Calculated properties

DFT-PBEsol gives LaRh2Zn3 (P6/mmm, hexagonal) a ρ(300 K) of 20.8 μΩ cm.

SevenNet-0 (machine-learned potential) gives Ti2NiAu (P4mm) a volume of 15.3 Å³/atom.

SevenNet-l3i5 (machine-learned potential) gives Sb3Se2 (R-3m) (-2.4% biaxial strain in the (0001) plane) a lowest zone-center optical phonon frequency (negative if imaginary) of 19.72 cm⁻¹.

MACE-MPA-0 (machine-learned potential) predicts that Na2Ag3Br5 (C2/m) has a Hill shear modulus of 9.46 GPa, a VRH Young's modulus of 25.58 GPa, a Poisson's ratio (Voigt–Reuss–Hill average) of 0.352, a longitudinal sound speed in the polycrystalline material of 2.910 km/s, a polycrystalline shear wave velocity of 1.389 km/s and an elastic Debye temperature θ_D of 156.9 K.

DFT (LDA) gives Rb3BiSe4 (I-43m) a volume of 32.3 Å³/atom.

DFT (r2SCAN) gives CaIr2LaSn2 (P4mm, tetragonal) an electronic density of states near the Fermi level (within about 0.4 eV) of 0.500 states/eV per atom and an ω_max(Γ) of the simulation cell of 204.3 cm⁻¹.

DFT (r2SCAN) gives AuC2Hf4Si (P-6m2, hexagonal) (on the lattice of Ta4AuSiC2) a phonon-induced electrical resistivity parallel to the basal plane at 300 K of 26.25 μΩ cm, a phonon resistivity ρ_ph parallel to c at T = 300 K of 58.56 μΩ cm, an electron-phonon coupling parameter of 0.444 and a mean free path of electrons at 300 K of 6.266 nm.

r²SCAN+rVV10 predicts that ordered Cd0.5Hg0.5Te (R3m, rhombohedral) has a volume of 34.7 Å³/atom.